Simulation summary

When gaseous Mn(EtCp) (name: (ethylcyclopentadienyl)manganese) is calculated with binary-encounter-Bethe (BEB) theory on Hartree-Fock orbitals with an ωB97M-V threshold (remark: not checked against measurements; Hartree-Fock's electronic state may differ from DFT's), the total electron ionization (EI) cross-section maximum is 19.5 Å² and the electron impact energy at maximum σ_ion is 72 eV.
We ran binary-encounter-Bethe (BEB) theory on Hartree-Fock orbitals with an ωB97M-V threshold on gaseous CHF2I (name: difluoroiodomethane) (remark: not checked against measurements) and found that its total electron ionization (EI) cross-section maximum is 8.55 Å² and its electron impact energy at maximum σ_ion is 76 eV.
When gaseous SiH3(NCO) (name: (isocyanato)silane) is calculated with binary-encounter-Bethe (BEB) theory on Hartree-Fock orbitals with an ωB97M-V threshold (remark: not checked against measurements), the total electron ionization (EI) cross-section maximum is 8.05 Å² and the electron impact energy at maximum σ_ion is 80 eV.
We ran binary-encounter-Bethe (BEB) theory on Hartree-Fock orbitals with an ωB97M-V threshold on gaseous InH2(NEtMe) (name: (ethylmethylamido)dihydridoindium) (remark: not checked against measurements) and found that its total electron ionization (EI) cross-section maximum is 15.4 Å² and its electron impact energy at maximum σ_ion is 75 eV.
We ran binary-encounter-Bethe (BEB) theory on Hartree-Fock orbitals with an ωB97M-V threshold on gaseous Mg(NMe2)(OH) (name: (dimethylamido)(hydroxo)magnesium) (remark: not checked against measurements) and found that its total electron ionization (EI) cross-section maximum is 12.6 Å² and its electron impact energy at maximum σ_ion is 74 eV.
We ran binary-encounter-Bethe (BEB) theory on Hartree-Fock orbitals with an ωB97M-V threshold on gaseous MoO2FCl (name: chlorofluorodioxomolybdenum) (remark: not checked against measurements; Hartree-Fock's electronic state may differ from DFT's) and found that its total electron ionization (EI) cross-section maximum is 9.32 Å² and its electron impact energy at maximum σ_ion is 97 eV.
We ran binary-encounter-Bethe (BEB) theory on Hartree-Fock orbitals with an ωB97M-V threshold on gaseous SnF (name: tin monofluoride) and found that its total electron ionization (EI) cross-section maximum is 5.06 Å².
When gaseous FeO2 (name: iron dioxide) is calculated with binary-encounter-Bethe (BEB) theory on Hartree-Fock orbitals with an ωB97M-V threshold (remark: not checked against measurements; its ionization threshold is unsure; Hartree-Fock's electronic state may differ from DFT's; a ground state's spin is unsure), the total electron ionization (EI) cross-section maximum is 5.75 Å² and the electron impact energy at maximum σ_ion is 100 eV.
We ran binary-encounter-Bethe (BEB) theory on Hartree-Fock orbitals with an ωB97M-V threshold on gaseous Pb(OH)2 (name: dihydroxolead) (remark: not checked against measurements; too low, as an outer core shell is left out) and found that its total electron ionization (EI) cross-section maximum is 7.34 Å² and its electron impact energy at maximum σ_ion is 79 eV.
When gaseous GeMe3(OCH2CF3) (name: trimethyl(2,2,2-trifluoroethoxy)germane) is calculated with binary-encounter-Bethe (BEB) theory on Hartree-Fock orbitals with an ωB97M-V threshold (remark: not checked against measurements), the total electron ionization (EI) cross-section maximum is 18.9 Å² and the electron impact energy at maximum σ_ion is 88 eV.
We ran binary-encounter-Bethe (BEB) theory on Hartree-Fock orbitals with an ωB97M-V threshold on gaseous IrCp(CO)(py) (name: carbonyl(cyclopentadienyl)(pyridine)iridium) (remark: not checked against measurements; Hartree-Fock's electronic state may differ from DFT's) and found that its total electron ionization (EI) cross-section maximum is 32.2 Å² and its electron impact energy at maximum σ_ion is 76 eV.
We ran binary-encounter-Bethe (BEB) theory on Hartree-Fock orbitals with an ωB97M-V threshold on gaseous VO2(OH) (name: hydroxodioxovanadium) (remark: not checked against measurements; its ionization threshold is unsure; Hartree-Fock's electronic state may differ from DFT's) and found that its total electron ionization (EI) cross-section maximum is 7.32 Å² and its electron impact energy at maximum σ_ion is 101 eV.
When gaseous SnMe2F (name: fluorodimethyltin) is calculated with binary-encounter-Bethe (BEB) theory on Hartree-Fock orbitals with an ωB97M-V threshold (remark: not checked against measurements), the total electron ionization (EI) cross-section maximum is 10.2 Å² and the electron impact energy at maximum σ_ion is 76 eV.
We ran binary-encounter-Bethe (BEB) theory on Hartree-Fock orbitals with an ωB97M-V threshold on gaseous Nb(O)Me2 (name: dimethyloxoniobium) (remark: not checked against measurements; Hartree-Fock's electronic state may differ from DFT's) and found that its total electron ionization (EI) cross-section maximum is 12.0 Å² and its electron impact energy at maximum σ_ion is 76 eV.
When gaseous MoCl(PMe3) (name: chloro(trimethylphosphine)molybdenum) is calculated with binary-encounter-Bethe (BEB) theory on Hartree-Fock orbitals with an ωB97M-V threshold (remark: not checked against measurements; Hartree-Fock's electronic state may differ from DFT's), the total electron ionization (EI) cross-section maximum is 21.0 Å² and the electron impact energy at maximum σ_ion is 68 eV.
When gaseous SiF3(NHMe) (name: trifluoro(methylamino)silane) is calculated with binary-encounter-Bethe (BEB) theory on Hartree-Fock orbitals with an ωB97M-V threshold (remark: not checked against measurements), the total electron ionization (EI) cross-section maximum is 9.40 Å² and the electron impact energy at maximum σ_ion is 100 eV.
We ran binary-encounter-Bethe (BEB) theory on Hartree-Fock orbitals with an ωB97M-V threshold on gaseous Hf(SiMe3)(OMe)3 (name: trimethoxo(trimethylsilyl)hafnium) (remark: not checked against measurements; Hartree-Fock's electronic state may differ from DFT's) and found that its total electron ionization (EI) cross-section maximum is 29.2 Å² and its electron impact energy at maximum σ_ion is 76 eV.
We ran binary-encounter-Bethe (BEB) theory on Hartree-Fock orbitals with an ωB97M-V threshold on gaseous CrO2(OH)2 (name: dihydroxodioxochromium) (remark: not checked against measurements; its ionization threshold is unsure; Hartree-Fock's electronic state may differ from DFT's) and found that its total electron ionization (EI) cross-section maximum is 8.46 Å² and its electron impact energy at maximum σ_ion is 106 eV.
We ran binary-encounter-Bethe (BEB) theory on Hartree-Fock orbitals with an ωB97M-V threshold on gaseous RhCp(cod) (name: (1,5-cyclooctadiene)(cyclopentadienyl)rhodium) (remark: not checked against measurements; Hartree-Fock's electronic state may differ from DFT's) and found that its total electron ionization (EI) cross-section maximum is 35.5 Å² and its electron impact energy at maximum σ_ion is 75 eV.
When gaseous SeH(OiPr) (name: hydrido(isopropoxo)selenium) is calculated with binary-encounter-Bethe (BEB) theory on Hartree-Fock orbitals with an ωB97M-V threshold (remark: not checked against measurements), the total electron ionization (EI) cross-section maximum is 13.5 Å² and the electron impact energy at maximum σ_ion is 74 eV.
We ran binary-encounter-Bethe (BEB) theory on Hartree-Fock orbitals with an ωB97M-V threshold on gaseous Cr(PF3)2 (name: bis(trifluorophosphine)chromium) (remark: not checked against measurements; Hartree-Fock's electronic state may differ from DFT's) and found that its total electron ionization (EI) cross-section maximum is 13.9 Å² and its electron impact energy at maximum σ_ion is 108 eV.
When gaseous Si(nPr)(OMe) (name: methoxo(propyl)silicon) is calculated with binary-encounter-Bethe (BEB) theory on Hartree-Fock orbitals with an ωB97M-V threshold (remark: not checked against measurements), the total electron ionization (EI) cross-section maximum is 15.8 Å² and the electron impact energy at maximum σ_ion is 73 eV.
We ran binary-encounter-Bethe (BEB) theory on Hartree-Fock orbitals with an ωB97M-V threshold on gaseous WCl3 (name: tungsten trichloride) (remark: not checked against measurements; Hartree-Fock's electronic state may differ from DFT's) and found that its total electron ionization (EI) cross-section maximum is 13.7 Å² and its electron impact energy at maximum σ_ion is 71 eV.
When gaseous ZnMe2(NHMe2) (name: (dimethylamine)dimethylzinc) is calculated with binary-encounter-Bethe (BEB) theory on Hartree-Fock orbitals with an ωB97M-V threshold (remark: not checked against measurements), the total electron ionization (EI) cross-section maximum is 17.0 Å² and the electron impact energy at maximum σ_ion is 78 eV.